Ru(10-15) with adsorbed cyclo-C(CHCH)CHCHCHCHCH by rev-vdW-DF2 → shortest C–Ru bond length between adsorbate and surface 2.07 Å, length of the longest C-C bond within the adsorbed species 1.46 Å